Computed values

## HoHfTa3C5 (R3m, No. 160)
DFT-PBE results
bulk elastic modulus: 260 GPa

## BaPbHfO4 (Pnma)
HSEsol results
calculated smallest valence-to-conduction band separation at the same k-point: 3.94 eV
calculated band gap including spin-orbit coupling: 3.40 eV
mass density: 8.79 g/cm3
energy above the lowest-energy combination of other phases: 127 meV atom⁻¹